Calculated properties

crystal & space group & case & theory & remark & result \\
\hline
BaPd2In & Pnma & - & r²SCAN & - & crystal density 7.85 g cm⁻³; E_hull (compound itself excluded from the hull) 43 meV per atom; cohesion energy 3.81 eV per atom; DOS at the Fermi level 0.44 per eV per atom \\
ZnCoFe4O8 & F-43m & - & r2SCAN+U & - & ΔHf -1.65 eV per atom \\
Cd2OTe & I-42d & - & the relaxation of a second structure type (r2SCAN+rVV10) & - & DFT band gap change on transformation to the α-NaFeO2-type structure -0.06 eV; relative volume change on going to the α-NaFeO2-type phase -16.7 % \\
V8Co & I4/mmm & (100) surface & r²SCAN & - & γ_surf 2.71 J/m^2 \\
MgHgZn2S4 & I-42m & - & G0W0@HSE06 & - & minimum direct G0W0 band gap (HSE06 starting point) 3.30 eV; minimum direct gap minus fundamental gap (G0W0 on HSE06) 0.00 eV \\
1212-type TlSr2CaCu2O7 & - & (201) surface & r²SCAN & - & γ_surf 1.09 J/m^2 \\
P2Cl4 & P21/c & (11-2) surface & r2SCAN+rVV10 & - & γ_surf 0.13 J/m^2 \\
La2PtZn & P21/m & - & the RPA on formation and cohesion (on r2SCAN's orbitals) & - & compound formation energy from RPA total energies -0.683 eV per atom \\
CoNiSi & Pnma & - & r²SCAN & the magnetic order is undecided & magnetic moment per atom 0.00 μ_B/atom \\
Nb3Be2 & P4/mbm & - & r²SCAN & - & bulk modulus 170 GPa \\
PdP2 & C2/c & (100) surface & r²SCAN & - & γ_surf 1.13 J/m^2 \\
NbMo5 & Cmmm & (112) surface & r²SCAN & - & γ_surf 3.32 J/m^2 \\
cotunnite-type SrH2 & Pnma & - & diffusion Monte Carlo on cohesion (with LDA's fixed nodes, against r2SCAN+rVV10) & - & change in cohesive energy on going from DFT to diffusion QMC -0.09 eV per atom \\
ZrMoO4 & Cmmm & - & PBEsol+DMFT at 600 K, paramagnetic & - & largest unscreened (instantaneous) local moment along one axis within DMFT 2.16 μ_B; maximum single-axis long-lived local moment of the paramagnetic phase from DMFT 1.79 μ_B; DMFT spectral gap in the paramagnetic state 0.0 eV \\
KMgP & P4/nmm & - & r2SCAN+rVV10 & - & shear elastic modulus 22 GPa; elastic modulus (E) 56 GPa \\
Fe7Ni5 & P4/mmm & - & r²SCAN & - & average volume per atom 11.3 Å3/atom \\
olivine-type Mg2SnS4 & - & - & TASK & - & calculated energy difference ΔEg between the smallest direct and fundamental band gaps in TASK 0.15 eV \\
Fe5CoGa2 & Pbam & - & r²SCAN & - & shear elastic modulus 71 GPa; elastic modulus (E) 186 GPa \\
K6Li2MnMo6O24·12H2O & R-3m & - & r2SCAN+U+rVV10 & - & average volume per atom 11.2 Å3/atom \\
Na2NiO2 & Cmc2_1 & - & r2SCAN+U & - & crystal density 3.91 g cm⁻³; E_hull (compound itself excluded from the hull) -17 meV per atom \\
Y(NO3)3 & P21/c & - & r²SCAN & - & shear elastic modulus 13 GPa; elastic modulus (E) 32 GPa \\
Li3Ni4SbO8 & I4/mmm & (110) surface & r²SCAN & may be polar & γ_surf 1.25 J/m^2 \\
Cd7ZnTe8 & F-43m & - & G0W0 with spin-orbit coupling & - & calculated E_gap 1.54 eV \\
C15 YNi2 & - & - & r²SCAN & - & shear elastic modulus 51 GPa; elastic modulus (E) 135 GPa \\
Sr4LaO(BO3)3 & Cm & - & r²SCAN & - & shear elastic modulus 33 GPa; elastic modulus (E) 87 GPa \\
Rb3BS3 & P21/c & (10-1) surface & r2SCAN+rVV10 & - & γ_surf 0.28 J/m^2 \\
FeAlF5 & Immm & gap: HSE06, wavelength: 589, thickness: 500 & r2SCAN+U with independent particles and HSE06's gap, where absorption reaches 1 per μm & 2.50 eV above the gap & E(α = 1 μm⁻¹) 7.14 eV \\
cubic Ca3AsN & - & - & HSE06 & - & calculated direct band gap 1.50 eV \\
InSiTe3 & P-31m & - & rev-vdW-DF2 & - & average volume per atom 31.2 Å3/atom \\
Mn3Co & Cmcm & (010) surface & r²SCAN & - & γ_surf 1.88 J/m^2 \\
BaSr2Y2Cu2PtO10 & Cm & - & r2SCAN+U & - & shear elastic modulus 52 GPa; elastic modulus (E) 135 GPa \\
Sr(SH)I & P6_3mc & - & r2SCAN+rVV10 & - & shear elastic modulus 8 GPa; elastic modulus (E) 22 GPa \\